LDA run on Pca2₁ HfO₂ with 6.25% Gd on cation sites, compensated by vacancies on 1.56% of O sites, (001) film at -3% biaxial strain, one quasi-random Hf30Gd2O63 cell, lowest unconstrained path found for polarization reversal in 32 formula units (remark: not checked against measurements; the path passes a structure below both polar states) finished: switching barrier = 26.2 meV per formula unit
LDA run on charge-compensated Al/Si co-doped polar orthorhombic ZrO₂ (Pca2_1) with Al on 6.25% and Si on 3.12% of cation sites and vacancies on 1.56% of O sites, stress-free, one quasi-random Zr29Al2SiO63 cell, uniform polarization reversal with oxygen crossing the cation planes, through Pbcm (remark: not checked against measurements; the polar phase is strongly distorted) finished: switching barrier = 141.8 meV per formula unit, energy of the reversed state relative to the start, with the dopants left in place = 22.5 meV per formula unit, spontaneous polarization (half the charge switched along c) = 82.2 μC/cm²
LDA run on ZrO₂:(Y,Mo) in the polar Pca2₁ phase, on 6.25% and 3.12% of cation sites respectively, stress-free, one quasi-random Zr29Y2MoO64 cell, uniform polarization reversal with oxygen crossing the cation planes, through Pbcm (remark: not checked against measurements) finished: switching barrier = 127.4 meV per formula unit, energy of the reversed state relative to the start, with the dopants left in place = 1.0 meV per formula unit, spontaneous polarization (half the charge switched along c) = 66.3 μC/cm²
LDA run on polar orthorhombic (Pca21) Hf0.5Zr0.5O2 with Ba on 3.12% of the cation sites and compensating vacancies on 1.56% of the O sites, (111) film at 0% biaxial strain, one quasi-random Zr16Hf15BaO63 cell, uniform polarization reversal with the polar and spacer layers swapping roles (remark: not checked against measurements) finished: switching barrier = 62.8 meV per formula unit, energy of the reversed state relative to the start, with the dopants left in place = 30.6 meV per formula unit, spontaneous polarization (half the charge switched along c) = 52.0 μC/cm²
LDA run on Pca2₁ Hf₀.₅Zr₀.₅O₂ with 6.25% Mg on cation sites, compensated by vacancies on 3.12% of O sites, (111) film at 0% biaxial strain, one quasi-random Hf15Zr15Mg2O62 cell, uniform polarization reversal through the tetragonal structure (remark: not checked against measurements; the tetragonal structure is distorted) finished: switching barrier = 26.9 meV per formula unit, energy of the reversed state relative to the start, with the dopants left in place = 6.3 meV per formula unit, spontaneous polarization (half the charge switched along c) = 47.6 μC/cm²
PBEsol run on polar Pca2₁ orthorhombic ZrO₂, (101) film at -1% biaxial strain, uniform polarization reversal through the tetragonal structure (remark: not checked against measurements) finished: switching barrier = 44.9 meV per formula unit, spontaneous polarization (half the charge switched along c) = 56.9 μC/cm²
LDA run on wurtzite-type GaN with lithium substituted on 16.7% and niobium on 16.7% of the cation sites, stress-free, one quasi-random Ga32Li8Nb8N48 cell, uniform polarization reversal through the layered hexagonal structure (remark: not checked against measurements; a structure has almost no gap, so the k-mesh may be too coarse) finished: switching barrier = 160.0 meV per formula unit, energy of the reversed state relative to the start, with the dopants left in place = -37.1 meV per formula unit
r²SCAN+rVV10 run on Ti-substituted Pca2₁ Hf₀.₅Zr₀.₅O₂, 12.5% of cation sites, (001) film at +2% biaxial strain, one quasi-random Hf14Zr14Ti4O64 cell, uniform polarization reversal with the polar and spacer layers swapping roles (remark: not checked against measurements; the path passes a structure below both polar states) finished: switching barrier = 1.4 meV per formula unit
r2SCAN run on wurtzite-type AlN with gallium substituted on 8.33% and gadolinium on 8.33% of the cation sites, stress-free, one quasi-random Al40Ga4Gd4N48 cell, lowest unconstrained path found for polarization reversal in 48 formula units (remark: not checked against measurements) finished: switching barrier = 74.1 meV per formula unit
r²SCAN+rVV10 run on Hf₀.₅Zr₀.₅O₂:(Mg,Nb) in the polar Pca2₁ phase, on 6.25% and 12.5% of cation sites respectively, stress-free, one quasi-random Hf13Zr13Nb4Mg2O64 cell, uniform polarization reversal with the polar and spacer layers swapping roles (remark: not checked against measurements) finished: switching barrier = 49.6 meV per formula unit, energy of the reversed state relative to the start, with the dopants left in place = 1.4 meV per formula unit, spontaneous polarization (half the charge switched along c) = 53.4 μC/cm²
HSE06 on r²SCAN+rVV10 geometries run on polar orthorhombic (Pca21) HfO2 with Sc on 9.38% of the cation sites and V on 9.38% of the cation sites, stress-free, one quasi-random Hf26Sc3V3O64 cell, lowest unconstrained path found for polarization reversal in 32 formula units (remark: not checked against measurements) finished: switching barrier = 16.2 meV per formula unit
PBEsol run on Hf₀.₅Zr₀.₅O₂:(Mg,W) in the polar Pca2₁ phase, on 6.25% and 6.25% of cation sites respectively, stress-free, one quasi-random Hf14Zr14Mg2W2O64 cell, uniform polarization reversal with the polar and spacer layers swapping roles (remark: not checked against measurements; another path to the same state is lower) finished: switching barrier = 70.8 meV per formula unit
r²SCAN+rVV10 run on anion-doped polar o-ZrO₂ with 3.12% of the anion sites occupied by N and 1.56% of the O sites vacant as charge compensation, (001) film at +2% biaxial strain, Zr32O61N2 cell, uniform polarization reversal through the tetragonal structure (remark: not checked against measurements; the path passes a structure below both polar states; the tetragonal structure is distorted) finished: switching barrier = 25.3 meV per formula unit
LDA run on Pca2₁ ZrO₂ with 6.25% Ga on cation sites, compensated by vacancies on 1.56% of O sites, (001) film at -2% biaxial strain, one quasi-random Zr30Ga2O63 cell, uniform polarization reversal through the tetragonal structure (remark: not checked against measurements) finished: switching barrier = 45.2 meV per formula unit, energy of the reversed state relative to the start, with the dopants left in place = 41.9 meV per formula unit, spontaneous polarization (half the charge switched along c) = 51.7 μC/cm²
PBEsol run on Hf₀.₅Zr₀.₅O₂:(Zn,W) in the polar Pca2₁ phase, on 6.25% and 6.25% of cation sites respectively, stress-free, one quasi-random Hf14Zr14Zn2W2O64 cell, uniform polarization reversal through the tetragonal structure (remark: not checked against measurements) finished: switching barrier = 45.0 meV per formula unit, energy of the reversed state relative to the start, with the dopants left in place = -3.7 meV per formula unit, spontaneous polarization (half the charge switched along c) = 52.9 μC/cm²
r²SCAN+rVV10 run on ZrO₂ (orthorhombic, Pca21, polar) with 3.12% of the anions replaced by Se, stress-free, Zr32O62Se2 cell, uniform polarization reversal with the polar and spacer layers swapping roles (remark: not checked against measurements) finished: switching barrier = 91.2 meV per formula unit, energy of the reversed state relative to the start, with the dopants left in place = 46.3 meV per formula unit, spontaneous polarization (half the charge switched along c) = 57.9 μC/cm²
HSE06 on r²SCAN+rVV10 geometries run on HfO₂:(Y,V) in the polar Pca2₁ phase, on 3.12% and 3.12% of cation sites respectively, stress-free, one quasi-random Hf30YVO64 cell, lowest unconstrained path found for polarization reversal in 32 formula units (remark: not checked against measurements; the saddle is unconfirmed) finished: switching barrier = 39.3 meV per formula unit
r2SCAN run on wurtzite-type AlN with calcium substituted on 25% and germanium on 25% of the cation sites, stress-free, one quasi-random Al24Ca12Ge12N48 cell, lowest unconstrained path found for polarization reversal in 48 formula units (remark: not checked against measurements) finished: switching barrier = 41.6 meV per formula unit
r2SCAN run on Pca2₁ ZrO₂ with 6.25% Lu on cation sites, compensated by vacancies on 1.56% of O sites, (111) film at +2% biaxial strain, one quasi-random Zr30Lu2O63 cell, uniform polarization reversal with oxygen crossing the cation planes, through Pbcm (remark: not checked against measurements) finished: switching barrier = 161.5 meV per formula unit, energy of the reversed state relative to the start, with the dopants left in place = -3.2 meV per formula unit, spontaneous polarization (half the charge switched along c) = 71.8 μC/cm²
PBEsol run on O-deficient orthorhombic Pca2_1 ZrO₂ with uncompensated vacancies on 1.56% of the O sites, (001) film at -2% biaxial strain, Zr32O63 cell, lowest unconstrained path found for polarization reversal in 32 formula units (remark: not checked against measurements; the path passes a structure below both polar states; a path that begins at a vacancy wasn't tried) finished: switching barrier = 26.1 meV per formula unit
LDA run on w-ZnS:Cd with Cd at 4.17% of cation sites, stress-free, one quasi-random Zn46Cd2S48 cell, lowest unconstrained path found for polarization reversal in 48 formula units (remark: not checked against measurements) finished: switching barrier = 87.7 meV per formula unit
HSE06 on r²SCAN+rVV10 geometries run on ZrO₂:(Ca,Nb) in the polar Pca2₁ phase, on 6.25% and 12.5% of cation sites respectively, stress-free, one quasi-random Zr26Nb4Ca2O64 cell, uniform polarization reversal with oxygen crossing the cation planes, through Pbcm (remark: not checked against measurements) finished: switching barrier = 150.7 meV per formula unit
r²SCAN+rVV10 run on polar orthorhombic (Pca21) HfO2 with Sr on 3.12% of the cation sites and compensating vacancies on 1.56% of the O sites, (001) film at +2% biaxial strain, one quasi-random Hf31SrO63 cell, uniform polarization reversal with oxygen crossing the cation planes, through Pbcm (remark: not checked against measurements) finished: switching barrier = 164.9 meV per formula unit, energy of the reversed state relative to the start, with the dopants left in place = 0.0 meV per formula unit, spontaneous polarization (half the charge switched along c) = 68.9 μC/cm²
r²SCAN+rVV10 run on wurtzite-type Al₀.₇₅Sc₀.₂₅N with magnesium substituted on 8.33% and silicon on 8.33% of the cation sites, stress-free, one quasi-random Al28Sc12Si4Mg4N48 cell, uniform polarization reversal through the layered hexagonal structure (remark: not checked against measurements) finished: switching barrier = 128.4 meV per formula unit, energy of the reversed state relative to the start, with the dopants left in place = 13.8 meV per formula unit, spontaneous polarization (half the charge switched along c) = 114.9 μC/cm²
HSE06 on r²SCAN+rVV10 geometries run on wurtzite-type Al₀.₆₇Sc₀.₃₃N with zinc substituted on 4.17% and silicon on 4.17% of the cation sites, stress-free, one quasi-random Al28Sc16Si2Zn2N48 cell, uniform polarization reversal through the layered hexagonal structure (remark: not checked against measurements) finished: switching barrier = 88.3 meV per formula unit
PBEsol run on Pca2₁ Hf₀.₅Zr₀.₅O₂ with 6.25% Tm on cation sites, compensated by vacancies on 1.56% of O sites, stress-free, one quasi-random Hf15Zr15Tm2O63 cell, uniform polarization reversal with the polar and spacer layers swapping roles (remark: not checked against measurements) finished: switching barrier = 47.2 meV per formula unit, energy of the reversed state relative to the start, with the dopants left in place = 15.5 meV per formula unit, spontaneous polarization (half the charge switched along c) = 49.4 μC/cm²
r2SCAN run on Pca2₁ Hf₀.₅Zr₀.₅O₂ with 3.12% Sr on cation sites, compensated by vacancies on 1.56% of O sites, (111) film at +2% biaxial strain, one quasi-random Zr16Hf15SrO63 cell, uniform polarization reversal through the tetragonal structure (remark: not checked against measurements; the tetragonal structure is no minimum here, so the path may pass by others) finished: switching barrier = 34.5 meV per formula unit, energy of the reversed state relative to the start, with the dopants left in place = 15.2 meV per formula unit, spontaneous polarization (half the charge switched along c) = 40.1 μC/cm²
r²SCAN+rVV10 run on Pca2₁ Hf₀.₅Zr₀.₅O₂ with 12.5% Sc on cation sites, compensated by vacancies on 3.12% of O sites, (111) film at 0% biaxial strain, one quasi-random Hf14Zr14Sc4O62 cell, uniform polarization reversal through the tetragonal structure (remark: not checked against measurements) finished: switching barrier = 26.4 meV per formula unit, energy of the reversed state relative to the start, with the dopants left in place = 7.3 meV per formula unit, spontaneous polarization (half the charge switched along c) = 41.6 μC/cm², spontaneous polarization (normal to the film) = 24.2 μC/cm²
LDA run on wz-ZnO with Ti and compensating vacancies on 4.17% and 4.17% of the cation lattice sites, respectively, stress-free, one quasi-random Zn44Ti2O48 cell, lowest unconstrained path found for polarization reversal in 48 formula units (remark: not checked against measurements) finished: switching barrier = 45.5 meV per formula unit
LDA run on wurtzite-type GaN with magnesium substituted on 16.7% and titanium on 16.7% of the cation sites, (0001) film at 0% biaxial strain, one quasi-random Ga32Mg8Ti8N48 cell, lowest unconstrained path found for polarization reversal in 48 formula units (remark: not checked against measurements) finished: switching barrier = 94.0 meV per formula unit
r2SCAN run on wurtzite-type Al₀.₆₇Sc₀.₃₃N containing 4.17 at.% substitutional phosphorus on an anion basis, stress-free, one quasi-random Al32Sc16P2N46 cell, uniform polarization reversal through the layered hexagonal structure (remark: not checked against measurements) finished: switching barrier = 161.8 meV per formula unit, energy of the reversed state relative to the start, with the dopants left in place = 2.8 meV per formula unit, spontaneous polarization (half the charge switched along c) = 109.5 μC/cm²
LDA run on HfO₂:(Ca,Nb) in the polar Pca2₁ phase, on 6.25% and 12.5% of cation sites respectively, stress-free, one quasi-random Hf26Nb4Ca2O64 cell, uniform polarization reversal through the tetragonal structure (remark: not checked against measurements; the tetragonal structure is distorted) finished: switching barrier = 56.7 meV per formula unit, energy of the reversed state relative to the start, with the dopants left in place = -15.4 meV per formula unit, spontaneous polarization (half the charge switched along c) = 55.7 μC/cm²